Computed values

DFT (r2SCAN) run on monoclinic ZrO2 (space group P21/c), interstitial Zr, charge 0 finished: Bader charge of Zr (one atom 2.6 Å from the defect's centre) = 2.29 e, Bader charge of Zr (one atom 2.8 Å from the defect's centre) = 2.32 e, Bader charge of Zr (mean over 2 atoms 2.9 Å from the defect's centre) = 2.51 e, Bader charge of Zr (one atom 3.0 Å from the defect's centre) = 2.53 e, Bader charge of O (one atom 3.2 Å from the defect's centre) = -1.37 e, Bader charge of Zr (mean over 2 atoms 3.3 Å from the defect's centre) = 2.62 e